With PW6B95-D3(BJ) on a saddle from the learned potential OrbMol-v2, we obtain for the protonolysis reaction Ta(NH2)3Br2(g) + NH3(g) → Ta(NH2)4Br(g) + HBr(g) (remark: not checked against measurements; DFT didn't confirm this saddle) an electronic energy of the singlet transition state relative to the separated reactants of 47.9 kJ/mol.

With transition-state theory with Eckart tunneling on PW6B95-D3(BJ)//ωB97X-D3(BJ), we obtain for the bimolecular gas-phase insertion step SiHCl + SiHCl3 → SiHCl2SiHCl2 (remark: the same calculation in ωB97M-V missed its lab check on rates; may be far slower at low pressure) a log10 k_HPL at 100 °C (k in cm³/molecule/s) of -14.3, a log10 k_HPL at 200 °C (k in cm³/molecule/s) of -14.3, a log10 k_HPL at 300 °C (k in cm³/molecule/s) of -14.3 and a log10 k_HPL at 400 °C (k in cm³/molecule/s) of -14.3.

With DFT (r2SCAN), we obtain for a-SiO2 with one OH per six Si and one extra Ag atom (charge state q = 0, lowest-energy site per supercell, averaged over supercells) (remark: the glass is a bond-switching model) a QTAIM charge of Ag of 0.12 e and a N↑ − N↓ of 1 μB.

Calculations on an individual Ir adatom on Ag(111) at +1.5% (tensile) in-plane biaxial strain with transition-state theory on RPBE with r2SCAN+rVV10's prefactor (remark: not checked against measurements; functionals disagree on its spin; the prefactor is assumed, and may be tenfold off) yield a rate constant k_ex(25 °C) per path for exchange with a surface atom of 250 s⁻¹, a rate constant k_ex(100 °C) per path for exchange with a surface atom of 24000 s⁻¹, a rate constant k_ex(250 °C) per path for exchange with a surface atom of 4.2e+06 s⁻¹ and a rate constant k_ex(400 °C) per path for exchange with a surface atom of 7.3e+07 s⁻¹.

Calculations on a shorted capacitor of wurtzite Al0.67Sc0.33N (0001) between Ti-ended TiN(111) electrodes (8 cation planes thick, ordered alloy with zigzag chains of the rarer cation, rock-salt TiN strained to fit the film, abrupt single-domain model, with 1 N removed and 1 O added for each outermost cation at its top interface, polarized toward the top interface) with r2SCAN+rVV10 (remark: not checked against measurements; the electrode is strained by up to 5.6%) yield a mid-film strain along the film normal, referenced to bulk with identical in-plane lattice constants of -0.3 %.

Calculations on an In atom (bonded to 6 O; 3.84 Å from the defect) at an O vacancy holding one H (charge +1; as H on metal; the missing O was bonded to 1 Ga and 3 Zn; nearest metals Ga at 1.8 Å, Zn at 2.1 Å, Zn at 2.4 Å, Zn at 2.5 Å and In at 3.2 Å) in amorphous In-Ga-Zn oxide (In:Ga:Zn = 3:2:1) with DFT (r2SCAN) (remark: such values missed their lab check, which had only other elements; a learned potential made the glass) yield a ¹¹⁵In nuclear quadrupole coupling constant (C_Q) of 260 MHz and a quadrupole asymmetry parameter η of 0.85.

With CCSD(T) with measured sublimation enthalpies, we obtain for W(CO)6(g) + 6 O3(g) → W(s) + 6 CO2(g) + 6 O2(g) a Δ_rH(298 K) of -23.91 eV.

Calculations on Pd on Al's site in wurtzite AlN in P63mc (charge +2, spin 1/2, about Cs symmetry, nucleus: N with 3 Al at 1.94 to 1.96 Å and 1 Pd at 1.96 Å, 1.96 Å from the atom with the most spin) with hybrid DFT (HSE06) yield a ¹⁴N HFC principal value A_ii (lowest in magnitude) of -1.41 MHz, an intermediate-magnitude principal value of the ¹⁴N hyperfine tensor of -2.85 MHz, a largest-magnitude principal component of the nitrogen-14 hyperfine interaction of 7.93 MHz and a core spin-polarisation contribution to the ¹⁴N Fermi contact term of -2.36 MHz.

Calculations on Ir migration by the vacancy mechanism in AuAl2 in Fm-3m (on Al's site, paired with a vacancy of Al) with DFT (r2SCAN) yield a Bader charge on Ir in the most stable configuration of -1.99 e, an Ir magnetic moment in the lowest-energy configuration of 0 μB, a relaxation volume Ω_rel of the lowest-energy state of -5.9 Å3, a shortest Ir-Al distance in the lowest-energy state of 2.58 angstrom and a shortest Ir-Au distance in the lowest-energy state of 2.97 angstrom.

With ωB97M-V/SMD//B3LYP-D4, we obtain for the aqueous cleavage of the Si-O bond of Si(OH)2-O in the ring Si(OH)2O(SiH2O) (a cluster model of strained SiO2) by HO2⁻ (keeping its O-O bond) (associative pathway, 3 additional explicit waters, etchant concentration 1 mol/L) (remark: this method missed its lab check; another of the molecules may react from a side branch more easily) a gas-phase electronic contribution to the activation free energy at 25 °C of 62.9 kJ/mol, a continuum solvation term of the activation Gibbs energy ΔG‡ at 25 °C of -20.6 kJ/mol, a ZPE correction to the activation free energy at 25 °C of -8.2 kJ/mol, a thermal enthalpy correction to ΔG‡ (excluding ZPE) at 25 °C of -1.6 kJ/mol and a contribution of the entropy of activation to ΔG‡ at 25 °C (−TΔS‡) of 3.0 kJ/mol.

Calculations on a Cl atom (in ClH2Si; bonded to Si) of reacted SiH2Cl2 (split into ClH2Si (on O) and Cl (on Al)) on hydroxylated α-Al2O3(1-102) (4.1 terminal OH/nm², 4.1 bridging OH/nm²) (surface coverage 0.82 nm⁻²) with r2SCAN ΔSCF on r2SCAN+rVV10 geometries (remark: not checked against measurements; other products may be lower) yield a chemical shift ΔE_b of the chlorine 2p3/2 binding energy relative to chlorine bonded to silicon in SiH2Cl2 vapour of -0.48 eV, an initial-state contribution to the Cl 2p3/2 core-level shift relative to Cl bonded to Si in gas-phase SiH2Cl2 of 0.69 eV and a final-state contribution to the Cl 2p3/2 core-level shift relative to Cl bonded to Si in gas-phase SiH2Cl2 of -1.17 eV.

With r2SCAN ΔSCF on HSE06 geometries, we obtain for a Si atom (bonded to 2 Si at 2.41 to 2.47 Å and 1 Ge at 2.58 Å; 1.7 Å from the defect's centre; 0.5 Å into the Si from the interface) at a Si vacancy (charge -2; 0.7 Å into the Si0.5Ge0.5 from the interface) in a stack of fully strained Si0.5Ge0.5 on Si(001) (remark: atoms' shifts narrowly missed their lab check; one small model of the interface; the frozen core made Si's shifts 12% too large in test molecules; includes this model's interface dipole) a Si 2p CLS vs. the mean BE in the defect-free Si0.5Ge0.5 interior of -0.18 eV.